Relaxed structures from a DFT study of W substituting for Al at the (211) twin boundary in θ-CuAl2

They can include metastable forms and reference structures, such as a clean host or a free molecule. Learned potentials proposed many of the starting structures, and made any amorphous part.

A periodic cell (Al95Cu48W), relaxed in r2SCAN with the first 24 atoms held:
144
Lattice="6.8402 -4.8015 0 1.689 9.603 0 0 0 28.1067" pbc="T T T"
Cu 1.464 2.077 0.713
Cu 2.308 6.878 0.713
Al 4.456 -0.753 1.02
Al 5.3 4.048 1.02
Al 5.98 -3.622 1.318
Al 6.825 1.18 1.318
Al 1.536 -0.371 1.495
Al 2.381 4.43 1.495
Al 3.8 1.877 1.702
Al 4.644 6.678 1.702
Cu 6.787 -1.255 1.821
Cu 7.631 3.546 1.821
Cu 1.587 2.341 26.371
Cu 2.431 7.142 26.371
Al 5.429 0.671 26.752
Al 6.273 5.473 26.752
Al 0.71 0.084 27.033
Al 1.554 4.885 27.033
Al 2.979 -1.721 27.088
Al 3.823 3.08 27.088
Al 6.177 -1.979 27.387
Al 7.022 2.823 27.387
Cu 3.087 0.707 27.653
Cu 3.932 5.509 27.653
Cu 5.328 0.294 3.059
Cu 6.176 5.097 3.056
Al 1.462 2.057 3.267
Al 2.307 6.861 3.265
Al 5.318 -2.191 3.713
Al 3.01 -0.569 3.671
Al 6.16 2.614 3.703
Al 3.854 4.235 3.676
Al 7.642 -0.084 4.003
Al 8.485 4.717 4.01
Cu 3.815 1.762 4.238
Cu 4.658 6.561 4.234
Cu 2.307 3.224 5.399
Cu 3.153 8.025 5.399
Al 5.312 0.236 5.625
Al 6.158 5.03 5.613
Al 6.816 -2.423 5.929
Al 7.656 2.387 5.932
Al 2.32 0.757 6.051
Al 3.177 5.56 6.065
Al 3.821 -1.899 6.344
Al 4.666 2.913 6.351
Cu 7.662 -0.083 6.548
Cu 8.5 4.694 6.567
Cu 5.325 -3.436 7.733
Cu 6.18 1.403 7.74
Al 2.321 3.185 7.951
Al 3.164 7.958 7.96
Al 6.155 -1.09 8.323
Al 3.837 0.522 8.261
Al 4.666 5.326 8.29
Al 7.051 3.711 8.46
Al 0.852 1.034 8.665
Al 1.68 5.847 8.698
Cu 3.837 -1.96 8.893
Cu 4.667 2.858 8.904
Cu 2.351 -0.512 10.062
Cu 3.187 4.321 10.1
Al 5.354 -3.49 10.283
Al 6.163 1.342 10.284
Al 0.841 3.466 10.498
Al 3.205 1.833 10.706
Al 4.076 6.619 10.776
Al 1.691 8.326 10.773
Al 4.669 -0.781 11.02
Al 5.51 4.042 11.064
Cu 0.874 1.024 11.16
Cu 1.663 5.76 11.241
Cu 6.195 -2.286 12.274
Cu 6.943 2.515 12.355
Al 2.297 -0.664 12.606
Al 3.123 4.187 12.677
Al 6.97 -0.018 12.947
Al 4.679 1.719 13.044
Al 5.773 6.42 13.048
Al 1.571 1.978 13.318
Al 2.32 6.874 13.326
W 8.288 4.714 13.367
Cu 4.586 -0.723 13.593
Cu 5.46 4.066 13.609
Cu 6.187 -2.202 14.711
Cu 7.009 2.612 14.795
Al 4.017 5.541 15.038
Al 3.287 0.729 15.151
Al 1.674 3.558 15.416
Al 6.13 0.282 15.531
Al 6.908 5.113 15.529
Al 2.438 8.336 15.534
Al 3.865 -1.91 15.763
Cu 0.904 1.177 15.821
Al 4.73 2.923 15.789
Cu 1.701 5.96 15.922
Cu 2.356 -0.352 17.139
Cu 3.193 4.459 17.133
Al 6.208 -2.147 17.297
Al 7.056 2.686 17.346
Al 4.68 0.524 17.737
Al 2.349 2.128 17.745
Al 5.513 5.334 17.737
Al 3.219 6.923 17.79
Al 0.032 0.036 18.073
Al 0.866 4.789 18.085
Cu 3.882 -1.798 18.317
Cu 4.7 2.998 18.322
Cu 5.384 -3.26 19.476
Cu 6.231 1.544 19.459
Al 2.387 -0.261 19.682
Al 3.221 4.544 19.685
Al 0.886 2.402 19.988
Al 1.739 7.2 19.988
Al 5.372 -0.789 20.121
Al 6.221 4.016 20.112
Al 3.874 1.863 20.431
Al 4.726 6.665 20.433
Cu 0.044 0.075 20.626
Cu 0.878 4.875 20.63
Cu 2.382 3.411 21.801
Cu 3.233 8.216 21.798
Al 5.397 -3.165 22.024
Al 6.237 1.64 22.017
Al 3.892 -0.518 22.36
Al 1.559 1.088 22.411
Al 4.736 4.282 22.36
Al 2.404 5.889 22.413
Al 6.878 -1.032 22.762
Al 7.729 3.77 22.762
Cu 3.901 1.954 22.969
Cu 4.743 6.753 22.974
Cu 5.391 0.519 24.171
Cu 6.239 5.319 24.169
Al 2.408 3.489 24.325
Al 3.252 8.295 24.324
Al 6.894 -3.406 24.611
Al 7.731 1.402 24.609
Al 4.52 -1.807 24.817
Al 5.366 2.992 24.819
Al 3.062 0.79 25.095
Al 3.909 5.594 25.098
Cu 6.902 -0.917 25.31
Cu 7.747 3.882 25.311

A periodic cell (Al95Cu48W), relaxed in r2SCAN with the first 24 atoms held:
144
Lattice="6.8402 -4.8015 0 1.689 9.603 0 0 0 28.1067" pbc="T T T"
Cu 1.464 2.077 0.713
Cu 2.308 6.878 0.713
Al 4.456 -0.753 1.02
Al 5.3 4.048 1.02
Al 5.98 -3.622 1.318
Al 6.825 1.18 1.318
Al 1.536 -0.371 1.495
Al 2.381 4.43 1.495
Al 3.8 1.877 1.702
Al 4.644 6.678 1.702
Cu 6.787 -1.255 1.821
Cu 7.631 3.546 1.821
Cu 1.587 2.341 26.371
Cu 2.431 7.142 26.371
Al 5.429 0.671 26.752
Al 6.273 5.473 26.752
Al 0.71 0.084 27.033
Al 1.554 4.885 27.033
Al 2.979 -1.721 27.088
Al 3.823 3.08 27.088
Al 6.177 -1.979 27.387
Al 7.022 2.823 27.387
Cu 3.087 0.707 27.653
Cu 3.932 5.509 27.653
Cu 5.324 0.297 3.059
Cu 6.169 5.09 3.057
Al 1.456 2.057 3.264
Al 2.294 6.847 3.262
Al 5.309 -2.191 3.703
Al 3.004 -0.575 3.673
Al 6.155 2.609 3.717
Al 3.842 4.223 3.674
Al 7.631 -0.096 4.018
Al 8.482 4.714 3.997
Cu 4.642 6.551 4.227
Cu 3.799 1.755 4.253
Cu 2.292 3.215 5.415
Cu 3.132 8.011 5.388
Al 5.305 0.221 5.614
Al 6.13 5.008 5.606
Al 6.795 -2.436 5.929
Al 7.631 2.354 5.94
Al 3.143 5.55 6.05
Al 2.307 0.744 6.071
Al 3.809 -1.911 6.316
Al 4.641 2.891 6.374
Cu 8.484 4.684 6.543
Cu 7.636 -0.12 6.584
Cu 5.297 -3.444 7.696
Cu 6.14 1.346 7.762
Al 3.147 7.93 7.924
Al 2.291 3.154 7.984
Al 3.8 0.501 8.287
Al 6.958 3.683 8.334
Al 4.654 5.304 8.269
Al 6.154 -1.131 8.404
Al 0.799 0.987 8.651
Al 1.647 5.827 8.703
Cu 3.799 -1.974 8.848
Cu 4.621 2.823 8.919
Cu 2.323 -0.544 10.053
Cu 3.177 4.335 10.075
Al 5.28 -3.495 10.229
Al 6.147 1.318 10.309
Al 1.646 8.227 10.525
Al 0.898 3.421 10.631
Al 3.179 1.779 10.746
Al 4.046 6.624 10.748
Al 4.664 -0.845 10.991
Al 5.507 4.036 11.002
Cu 0.752 0.89 11.128
Cu 1.655 5.796 11.251
Cu 6.156 -2.332 12.275
Cu 6.985 2.54 12.338
Al 2.399 -0.492 12.635
Al 3.231 4.284 12.666
Al 5.589 6.625 13.029
Al 7.252 -0.171 13.129
Al 4.68 1.821 13.062
W 1.829 2.124 13.144
Al 8.202 4.888 13.252
Al 2.462 6.894 13.294
Cu 4.745 -0.654 13.583
Cu 5.607 4.202 13.589
Cu 6.262 -2.173 14.716
Cu 7.086 2.701 14.765
Al 3.221 0.795 15.036
Al 4.117 5.609 15.096
Al 1.794 3.512 15.345
Al 6.117 0.36 15.525
Al 2.534 8.31 15.525
Al 6.978 5.141 15.629
Al 3.923 -1.828 15.722
Cu 0.893 1.158 15.812
Al 4.806 3.008 15.785
Cu 1.719 5.967 15.856
Cu 2.4 -0.299 17.111
Cu 3.212 4.48 17.107
Al 6.242 -2.099 17.276
Al 7.113 2.717 17.337
Al 4.695 0.569 17.732
Al 2.378 2.162 17.766
Al 5.513 5.366 17.769
Al 3.226 6.952 17.804
Al 0.084 0.058 18.067
Al 0.895 4.836 18.051
Cu 3.91 -1.768 18.292
Cu 4.747 3.038 18.318
Cu 5.422 -3.225 19.452
Cu 6.255 1.573 19.457
Al 2.415 -0.235 19.668
Al 3.235 4.573 19.666
Al 0.917 2.429 19.986
Al 1.749 7.227 20.009
Al 5.394 -0.76 20.115
Al 6.247 4.045 20.13
Al 3.898 1.896 20.418
Al 4.746 6.687 20.411
Cu 0.067 0.103 20.624
Cu 0.898 4.899 20.621
Cu 2.407 3.439 21.792
Cu 3.26 8.239 21.793
Al 5.413 -3.152 22.012
Al 6.255 1.657 22.017
Al 3.911 -0.5 22.358
Al 1.577 1.114 22.408
Al 4.755 4.3 22.356
Al 2.424 5.911 22.409
Al 6.897 -1.011 22.755
Al 7.745 3.79 22.756
Cu 3.915 1.971 22.966
Cu 4.764 6.77 22.965
Cu 5.404 0.531 24.169
Cu 6.25 5.333 24.169
Al 2.42 3.5 24.325
Al 3.263 8.299 24.325
Al 6.899 -3.394 24.606
Al 7.747 1.405 24.6
Al 4.529 -1.796 24.822
Al 5.37 3.007 24.814
Al 3.074 0.803 25.09
Al 3.917 5.603 25.09
Cu 6.91 -0.912 25.309
Cu 7.753 3.888 25.31

A periodic cell (Al95Cu48W), relaxed in r2SCAN with the first 24 atoms held:
144
Lattice="6.8402 -4.8015 0 1.689 9.603 0 0 0 28.1067" pbc="T T T"
Cu 1.464 2.077 0.713
Cu 2.308 6.878 0.713
Al 4.456 -0.753 1.02
Al 5.3 4.048 1.02
Al 5.98 -3.622 1.318
Al 6.825 1.18 1.318
Al 1.536 -0.371 1.495
Al 2.381 4.43 1.495
Al 3.8 1.877 1.702
Al 4.644 6.678 1.702
Cu 6.787 -1.255 1.821
Cu 7.631 3.546 1.821
Cu 1.587 2.341 26.371
Cu 2.431 7.142 26.371
Al 5.429 0.671 26.752
Al 6.273 5.473 26.752
Al 0.71 0.084 27.033
Al 1.554 4.885 27.033
Al 2.979 -1.721 27.088
Al 3.823 3.08 27.088
Al 6.177 -1.979 27.387
Al 7.022 2.823 27.387
Cu 3.087 0.707 27.653
Cu 3.932 5.509 27.653
Cu 5.332 0.293 3.058
Cu 6.174 5.093 3.057
Al 1.462 2.054 3.267
Al 2.306 6.858 3.267
Al 5.32 -2.192 3.711
Al 3.01 -0.573 3.674
Al 6.165 2.611 3.713
Al 3.855 4.227 3.677
Al 7.645 -0.093 4.007
Al 8.487 4.714 4.01
Cu 3.815 1.755 4.242
Cu 4.661 6.558 4.241
Cu 2.31 3.209 5.409
Cu 3.156 8.023 5.399
Al 5.312 0.216 5.613
Al 6.159 5.027 5.62
Al 6.812 -2.433 5.93
Al 7.662 2.372 5.932
Al 2.335 0.744 6.073
Al 3.174 5.552 6.056
Al 4.67 2.898 6.349
Al 3.823 -1.902 6.358
Cu 7.663 -0.107 6.559
Cu 1.67 9.499 6.572
Cu 5.335 -3.436 7.743
Cu 6.169 1.361 7.725
Al 2.32 3.147 7.961
Al 3.182 7.964 7.96
Al 3.826 0.5 8.307
Al 4.676 5.313 8.271
Al 6.161 -1.109 8.364
Al 7.011 3.684 8.36
Al 0.851 1.007 8.713
Al 1.69 5.835 8.672
Cu 3.825 -1.971 8.912
Cu 4.675 2.836 8.896
Cu 2.352 -0.53 10.145
Cu 3.195 4.304 10.061
Al 5.359 -3.487 10.28
Al 6.163 1.311 10.274
Al 0.875 3.417 10.541
Al 1.679 8.216 10.568
Al 3.224 1.822 10.733
Al 4.069 6.608 10.755
Al 4.695 -0.828 11.016
Al 5.547 4.005 11.011
Cu 1.684 5.754 11.225
Cu 0.861 0.916 11.27
Cu 6.244 -2.314 12.338
Cu 6.953 2.428 12.349
Al 3.226 4.25 12.617
Al 2.434 -0.574 12.843
Al 7.877 4.732 12.965
Al 5.669 6.543 13.005
Al 7.284 -0.132 13.105
Al 4.66 1.778 13.114
Al 1.731 1.968 13.303
Al 2.454 6.869 13.262
Cu 4.795 -0.697 13.542
Cu 5.516 4.14 13.587
Cu 6.333 -2.07 14.783
Cu 7.205 2.825 14.766
Al 4.153 5.62 15.086
W 3.293 0.83 15.185
Al 2.771 8.482 15.283
Al 1.907 3.464 15.381
Al 6.071 0.439 15.46
Al 7.005 5.219 15.544
Al 3.932 -1.734 15.742
Al 4.752 2.971 15.731
Cu 1.75 5.996 15.788
Cu 0.837 1.22 16.016
Cu 3.219 4.557 17.13
Cu 2.291 -0.347 17.264
Al 7.069 2.733 17.297
Al 6.208 -2.092 17.355
Al 4.645 0.541 17.699
Al 2.418 2.173 17.75
Al 5.533 5.379 17.733
Al 3.182 6.971 17.789
Al 0.886 4.879 18.02
Al 6.825 -4.765 18.128
Cu 3.887 -1.785 18.334
Cu 4.731 3.062 18.304
Cu 6.207 1.568 19.43
Cu 5.373 -3.225 19.518
Al 2.369 -0.251 19.728
Al 3.216 4.59 19.662
Al 0.883 2.416 19.966
Al 1.703 7.23 20.006
Al 5.364 -0.752 20.116
Al 6.21 4.04 20.128
Al 3.871 1.901 20.394
Al 4.721 6.682 20.45
Cu 0.869 4.895 20.591
Cu 0.019 0.098 20.664
Cu 2.377 3.431 21.77
Cu 3.221 8.233 21.811
Al 6.227 1.651 21.994
Al 5.382 -3.151 22.053
Al 3.882 -0.505 22.352
Al 1.551 1.113 22.412
Al 4.723 4.303 22.368
Al 2.385 5.904 22.399
Al 6.881 -1.007 22.752
Al 7.708 3.78 22.772
Cu 3.895 1.971 22.955
Cu 4.73 6.77 22.983
Cu 5.388 0.531 24.158
Cu 6.225 5.329 24.185
Al 2.397 3.493 24.311
Al 3.247 8.313 24.334
Al 6.885 -3.398 24.615
Al 7.731 1.406 24.602
Al 4.517 -1.795 24.82
Al 5.358 2.999 24.816
Al 3.07 0.804 25.094
Al 3.898 5.595 25.094
Cu 6.9 -0.91 25.307
Cu 7.745 3.886 25.312

A periodic cell (Al95Cu48W), relaxed in r2SCAN with the first 24 atoms held:
144
Lattice="6.8402 -4.8015 0 1.689 9.603 0 0 0 28.1067" pbc="T T T"
Cu 1.464 2.077 0.713
Cu 2.308 6.878 0.713
Al 4.456 -0.753 1.02
Al 5.3 4.048 1.02
Al 5.98 -3.622 1.318
Al 6.825 1.18 1.318
Al 1.536 -0.371 1.495
Al 2.381 4.43 1.495
Al 3.8 1.877 1.702
Al 4.644 6.678 1.702
Cu 6.787 -1.255 1.821
Cu 7.631 3.546 1.821
Cu 1.587 2.341 26.371
Cu 2.431 7.142 26.371
Al 5.429 0.671 26.752
Al 6.273 5.473 26.752
Al 0.71 0.084 27.033
Al 1.554 4.885 27.033
Al 2.979 -1.721 27.088
Al 3.823 3.08 27.088
Al 6.177 -1.979 27.387
Al 7.022 2.823 27.387
Cu 3.087 0.707 27.653
Cu 3.932 5.509 27.653
Cu 5.332 0.286 3.061
Cu 6.172 5.087 3.061
Al 1.46 2.044 3.269
Al 2.305 6.847 3.266
Al 5.317 -2.199 3.712
Al 3.006 -0.588 3.674
Al 6.163 2.601 3.712
Al 3.85 4.214 3.678
Al 7.646 -0.1 4.017
Al 8.485 4.696 4.014
Cu 3.814 1.741 4.244
Cu 4.657 6.542 4.248
Cu 2.308 3.194 5.412
Cu 3.153 7.995 5.413
Al 5.312 0.203 5.62
Al 6.154 5.001 5.622
Al 6.809 -2.455 5.934
Al 7.653 2.343 5.931
Al 2.328 0.728 6.067
Al 3.173 5.527 6.072
Al 3.826 -1.922 6.36
Al 4.669 2.876 6.36
Cu 0.821 4.667 6.58
Cu 8.502 4.669 6.566
Cu 5.328 -3.466 7.749
Cu 6.168 1.334 7.745
Al 2.325 3.117 7.967
Al 3.157 7.917 7.967
Al 3.823 0.473 8.296
Al 4.667 5.271 8.303
Al 6.164 -1.14 8.382
Al 6.999 3.659 8.359
Al 0.842 0.98 8.7
Al 1.68 5.78 8.719
Cu 3.821 -2.002 8.909
Cu 4.666 2.798 8.915
Cu 2.338 -0.551 10.095
Cu 3.185 4.242 10.124
Al 5.335 -3.54 10.276
Al 6.165 1.273 10.295
Al 1.695 8.175 10.546
Al 0.848 3.382 10.582
Al 4.04 6.577 10.749
Al 3.222 1.765 10.784
Al 4.664 -0.846 11.029
Al 5.513 3.958 11.037
Cu 0.857 0.888 11.268
Cu 1.665 5.682 11.27
Cu 6.177 -2.37 12.306
Cu 7.023 2.439 12.325
Al 2.344 -0.669 12.674
Al 3.159 4.102 12.702
Al 7.893 4.711 12.976
Al 5.617 6.514 13.005
Al 7.11 -0.147 13.103
Al 4.808 1.687 13.055
Al 2.475 6.778 13.297
Al 1.614 1.961 13.378
Cu 4.661 -0.753 13.555
Cu 5.498 4.093 13.573
Cu 6.263 -2.169 14.733
Cu 7.22 2.839 14.737
Al 3.346 0.707 15.102
Al 4.182 5.555 15.064
Al 2.715 8.465 15.321
Al 1.584 3.731 15.429
W 6.119 0.506 15.518
Al 7.106 5.2 15.557
Al 4.829 2.953 15.748
Al 3.998 -1.823 15.764
Cu 1.889 6.14 15.835
Cu 1.031 1.289 15.888
Cu 3.279 4.511 17.078
Al 6.278 -1.97 17.249
Cu 2.388 -0.274 17.161
Al 7.088 2.726 17.276
Al 4.719 0.589 17.714
Al 5.576 5.384 17.722
Al 2.424 2.23 17.771
Al 3.261 7.003 17.762
Al 0.073 0.091 18.043
Al 0.924 4.975 17.967
Cu 3.895 -1.742 18.309
Cu 4.75 3.083 18.323
Cu 5.432 -3.18 19.414
Cu 6.234 1.62 19.484
Al 3.234 4.615 19.647
Al 2.411 -0.195 19.682
Al 0.912 2.459 19.974
Al 1.734 7.262 19.976
Al 5.373 -0.721 20.12
Al 6.233 4.093 20.12
Al 3.885 1.925 20.408
Al 4.741 6.726 20.404
Cu 0.049 0.129 20.599
Cu 0.89 4.931 20.572
Cu 2.393 3.472 21.774
Cu 3.232 8.264 21.788
Al 5.402 -3.118 22.003
Al 6.253 1.684 22.026
Al 3.893 -0.482 22.35
Al 1.564 1.137 22.394
Al 4.739 4.321 22.356
Al 2.396 5.938 22.391
Al 6.891 -0.988 22.742
Al 7.731 3.822 22.753
Cu 3.899 1.991 22.96
Cu 4.743 6.791 22.952
Cu 5.395 0.542 24.16
Cu 6.236 5.35 24.165
Al 2.397 3.512 24.315
Al 3.251 8.317 24.324
Al 6.891 -3.387 24.598
Al 7.734 1.413 24.604
Al 4.519 -1.783 24.812
Al 5.366 3.016 24.812
Al 3.068 0.811 25.088
Al 3.908 5.613 25.081
Cu 6.9 -0.908 25.31
Cu 7.744 3.897 25.309

A periodic cell (Al95Cu48W), relaxed in r2SCAN with the first 24 atoms held:
144
Lattice="6.8402 -4.8015 0 1.689 9.603 0 0 0 28.1067" pbc="T T T"
Cu 1.464 2.077 0.713
Cu 2.308 6.878 0.713
Al 4.456 -0.753 1.02
Al 5.3 4.048 1.02
Al 5.98 -3.622 1.318
Al 6.825 1.18 1.318
Al 1.536 -0.371 1.495
Al 2.381 4.43 1.495
Al 3.8 1.877 1.702
Al 4.644 6.678 1.702
Cu 6.787 -1.255 1.821
Cu 7.631 3.546 1.821
Cu 1.587 2.341 26.371
Cu 2.431 7.142 26.371
Al 5.429 0.671 26.752
Al 6.273 5.473 26.752
Al 0.71 0.084 27.033
Al 1.554 4.885 27.033
Al 2.979 -1.721 27.088
Al 3.823 3.08 27.088
Al 6.177 -1.979 27.387
Al 7.022 2.823 27.387
Cu 3.087 0.707 27.653
Cu 3.932 5.509 27.653
Cu 5.313 0.278 3.052
Cu 6.16 5.077 3.053
Al 1.436 2.023 3.252
Al 2.28 6.822 3.258
Al 5.292 -2.21 3.698
Al 2.986 -0.613 3.675
Al 6.138 2.591 3.7
Al 3.831 4.19 3.676
Al 7.619 -0.121 4.005
Al 8.462 4.684 4.009
Cu 3.779 1.715 4.238
Cu 4.627 6.519 4.231
Cu 2.259 3.155 5.392
Cu 3.107 7.966 5.391
Al 5.262 0.148 5.587
Al 6.108 4.967 5.597
Al 6.755 -2.507 5.927
Al 7.616 2.295 5.926
Al 3.111 5.495 6.039
Al 2.269 0.691 6.059
Al 3.765 -1.973 6.349
Al 4.617 2.85 6.334
Cu 7.597 -0.19 6.546
Cu 8.445 4.626 6.553
Cu 5.249 -3.528 7.733
Cu 6.086 1.275 7.688
Al 2.226 3.038 7.934
Al 3.082 7.851 7.934
Al 6.067 -1.19 8.348
Al 3.744 0.393 8.289
Al 6.925 3.595 8.341
Al 4.587 5.211 8.267
Al 0.732 0.899 8.714
Al 1.578 5.739 8.662
Cu 3.724 -2.077 8.89
Cu 4.582 2.734 8.858
Cu 3.063 4.19 10.015
Cu 2.216 -0.666 10.095
Al 6.071 1.21 10.239
Al 5.194 -3.605 10.282
Al 0.71 3.308 10.544
Al 3.068 1.683 10.646
Al 1.55 8.092 10.561
Al 3.927 6.485 10.762
Al 4.567 -0.906 11.014
Al 5.43 3.862 10.995
Cu 1.547 5.652 11.212
Cu 0.716 0.793 11.251
Cu 6.026 -2.427 12.335
Cu 6.861 2.306 12.404
Al 3.068 4.024 12.438
Al 2.237 -0.775 12.68
Al 4.526 1.677 12.893
Al 7.649 4.639 12.913
Al 5.486 6.5 13.034
Al 7.204 -0.319 13.091
Al 1.412 1.812 13.323
Al 2.288 6.553 13.431
Cu 4.634 -0.678 13.602
Cu 5.279 4.006 13.631
Cu 6.352 -1.976 14.805
Cu 7.156 2.837 14.809
W 2.48 3.54 14.895
Al 3.301 0.859 15.115
Al 4.219 5.631 15.216
Al 2.679 8.459 15.307
Al 6.375 0.405 15.574
Al 7.131 5.246 15.558
Al 4.008 -1.787 15.781
Cu 0.981 1.312 15.893
Al 4.878 2.954 15.904
Cu 1.862 6.085 15.926
Cu 2.459 -0.228 17.137
Cu 3.335 4.643 17.248
Al 6.329 -1.982 17.336
Al 7.219 2.808 17.364
Al 2.484 2.36 17.551
Al 4.78 0.653 17.754
Al 5.646 5.449 17.774
Al 3.322 7.091 17.8
Al 0.156 0.162 18.072
Al 1.011 4.946 18.084
Cu 3.985 -1.672 18.323
Cu 4.843 3.115 18.379
Cu 5.48 -3.142 19.483
Cu 6.343 1.651 19.497
Al 2.476 -0.155 19.689
Al 3.326 4.645 19.731
Al 1.022 2.506 19.894
Al 1.822 7.302 20.025
Al 5.47 -0.68 20.132
Al 6.323 4.123 20.167
Al 3.964 1.95 20.431
Al 4.806 6.78 20.432
Cu 0.139 0.192 20.623
Cu 0.964 4.961 20.646
Cu 2.445 3.481 21.799
Cu 3.297 8.303 21.816
Al 5.452 -3.096 22.038
Al 6.299 1.696 22.048
Al 3.954 -0.461 22.357
Al 1.611 1.172 22.423
Al 4.784 4.342 22.375
Al 2.462 5.966 22.43
Al 6.938 -0.963 22.768
Al 7.783 3.841 22.752
Cu 3.947 2.009 22.974
Cu 4.793 6.814 22.977
Cu 5.418 0.558 24.183
Cu 6.27 5.361 24.176
Al 2.434 3.521 24.337
Al 3.282 8.322 24.342
Al 6.909 -3.376 24.614
Al 7.755 1.42 24.605
Al 4.543 -1.77 24.829
Al 5.386 3.032 24.834
Al 3.086 0.829 25.089
Al 3.933 5.627 25.087
Cu 6.919 -0.898 25.315
Cu 7.763 3.901 25.31

A periodic cell (Al95Cu48W), relaxed in r2SCAN with the first 24 atoms held:
144
Lattice="6.8402 -4.8015 0 1.689 9.603 0 0 0 28.1067" pbc="T T T"
Cu 1.464 2.077 0.713
Cu 2.308 6.878 0.713
Al 4.456 -0.753 1.02
Al 5.3 4.048 1.02
Al 5.98 -3.622 1.318
Al 6.825 1.18 1.318
Al 1.536 -0.371 1.495
Al 2.381 4.43 1.495
Al 3.8 1.877 1.702
Al 4.644 6.678 1.702
Cu 6.787 -1.255 1.821
Cu 7.631 3.546 1.821
Cu 1.587 2.341 26.371
Cu 2.431 7.142 26.371
Al 5.429 0.671 26.752
Al 6.273 5.473 26.752
Al 0.71 0.084 27.033
Al 1.554 4.885 27.033
Al 2.979 -1.721 27.088
Al 3.823 3.08 27.088
Al 6.177 -1.979 27.387
Al 7.022 2.823 27.387
Cu 3.087 0.707 27.653
Cu 3.932 5.509 27.653
Cu 5.333 0.299 3.06
Cu 6.176 5.101 3.062
Al 1.466 2.065 3.268
Al 2.311 6.866 3.269
Al 5.323 -2.184 3.716
Al 3.013 -0.56 3.676
Al 6.17 2.616 3.716
Al 3.858 4.243 3.674
Al 7.648 -0.08 4.008
Al 8.491 4.724 4.008
Cu 3.819 1.771 4.24
Cu 4.662 6.572 4.243
Cu 2.317 3.235 5.407
Cu 3.157 8.036 5.409
Al 5.325 0.248 5.617
Al 6.167 5.046 5.622
Al 6.82 -2.406 5.935
Al 7.662 2.395 5.939
Al 2.335 0.768 6.064
Al 3.179 5.569 6.067
Al 3.83 -1.872 6.348
Al 4.676 2.923 6.354
Cu 0.831 4.718 6.569
Cu 1.675 9.524 6.571
Cu 5.334 -3.403 7.738
Cu 6.179 1.391 7.743
Al 2.33 3.184 7.966
Al 3.176 7.991 7.969
Al 3.831 0.547 8.294
Al 4.684 5.342 8.294
Al 6.17 -1.082 8.37
Al 7.013 3.723 8.365
Al 0.846 1.053 8.704
Al 1.692 5.851 8.7
Cu 3.829 -1.921 8.894
Cu 4.676 2.87 8.904
Cu 2.355 -0.466 10.111
Cu 3.193 4.32 10.106
Al 5.339 -3.422 10.28
Al 6.184 1.355 10.282
Al 0.854 3.473 10.577
Al 1.708 8.277 10.56
Al 4.077 6.657 10.75
Al 3.242 1.847 10.773
Al 4.687 -0.75 11.039
Al 5.534 4.068 11.01
Cu 0.841 0.981 11.271
Cu 1.706 5.782 11.26
Cu 6.179 -2.249 12.342
Cu 7.03 2.552 12.291
Al 2.379 -0.572 12.68
Al 3.181 4.189 12.674
Al 5.62 6.579 13.047
Al 7.13 0.012 13.09
Al 4.814 1.763 13.068
Al 7.957 4.8 13.084
Al 1.613 2.041 13.323
Al 2.497 6.896 13.305
Cu 4.696 -0.671 13.646
Cu 5.521 4.145 13.569
Cu 7.079 2.639 14.686
Cu 6.229 -2.151 14.799
Al 3.324 0.802 15.116
Al 4.127 5.518 15.068
Al 1.72 3.544 15.426
Al 6.212 0.393 15.634
Al 6.993 5.058 15.598
Al 2.41 8.366 15.553
Cu 1.793 5.958 15.744
Al 3.901 -1.913 15.75
Cu 0.942 1.195 15.839
Al 4.86 2.955 15.822
Cu 2.425 -0.326 17.102
Cu 3.211 4.456 17.11
Al 6.284 -2.072 17.345
W 7.161 2.777 17.381
Al 5.532 5.26 17.742
Al 3.149 6.924 17.734
Al 4.722 0.566 17.779
Al 2.367 2.136 17.792
Al 0.073 0.048 18.076
Al 0.895 4.958 18.06
Cu 3.868 -1.831 18.288
Cu 4.676 2.993 18.366
Cu 5.396 -3.234 19.467
Cu 6.179 1.519 19.555
Al 2.381 -0.257 19.671
Al 3.194 4.519 19.67
Al 1.679 7.188 19.948
Al 0.887 2.4 19.997
Al 5.368 -0.798 20.138
Al 6.262 3.999 20.054
Al 3.837 1.842 20.45
Al 4.718 6.653 20.4
Cu 0.042 0.094 20.65
Cu 0.882 4.856 20.651
Cu 2.381 3.409 21.822
Cu 3.203 8.197 21.767
Al 5.387 -3.16 22.017
Al 6.228 1.628 22.045
Al 4.738 4.269 22.322
Al 3.872 -0.525 22.357
Al 1.557 1.08 22.425
Al 2.389 5.885 22.406
Al 6.885 -1.04 22.784
Al 7.718 3.775 22.758
Cu 4.731 6.74 22.933
Cu 3.887 1.947 22.985
Cu 5.387 0.516 24.173
Cu 6.226 5.312 24.155
Al 2.405 3.485 24.337
Al 3.239 8.28 24.305
Al 6.877 -3.398 24.615
Al 7.725 1.407 24.61
Al 4.508 -1.814 24.797
Al 5.364 2.992 24.812
Al 3.052 0.778 25.092
Al 3.907 5.594 25.091
Cu 6.898 -0.915 25.318
Cu 7.743 3.889 25.314
